Calculated properties

We ran MACE-MPA-0 (machine-learned potential) on a (11-20) slab of Ga2InB2Sb5 (R3m) (6.1 Å thick film) and found that its γ_surf is 0.2 J/m2.
We ran DFT (LDA) on a (001) slab of FeYF6 (Fm-3m) (12.3 Å thick film) (remark: doubtful: it includes the strain energy of another functional's geometry) and found that its γ_surf is 0.7 J/m2.
When the (11-20) surface of Pt3Cu (R-3m) (6.8 Å film) is calculated with DFT-PBEsol, the γ_surf is 2.3 J/m2.
We ran DFT-HSE06 on a (110) slab of AgMgSr2 (P4/mmm) (5.5 Å thick film) (remark: doubtful: it includes the strain energy of another functional's geometry) and found that its γ_surf is 0.4 J/m2.
When a (110) slab of AlRhIrMg (F-43m) (10.7 Å thick film) is calculated with r2SCAN+SOC (remark: doubtful: it includes the strain energy of another functional's geometry), the γ_surf is 2.1 J/m2.
We ran PET-OMAD-S (machine-learned potential) on a (11-20) slab of AlRuTi4N2 (P-6m2) (7.3 Å thick film) and found that its γ_surf is 2.5 J/m2.
We ran DFT-r2SCAN on a (110) slab of AgPdSc2 (P4/mmm) (11.7 Å thick film) and found that its γ_surf is 1.2 J/m2.
We ran DFT-PBEsol on a (101) slab of Zn5Sc4Ca (P4/mmm) (9.9 Å thick film) and found that its γ_surf is 1.5 J/m2.